[LDA] trigonal BaPb2Te3 (No. 164) (remark: doubtful: it includes the strain energy of another functional's geometry): formation energy per atom = -0.8 eV/atom
[PET-MAD-S 1.6 (machine-learned potential)] trigonal ZrSn3S6Te2 (No. 156) (remark: doubtful: it includes the strain energy of another functional's geometry): formation energy per atom = -0.7 eV/atom
[PBEsol] hexagonal NiAuCu3In (No. 187): formation energy per atom = 0.0 eV/atom
[r²SCAN] hexagonal Au2Ge3 (No. 194): formation energy per atom = 0.2 eV/atom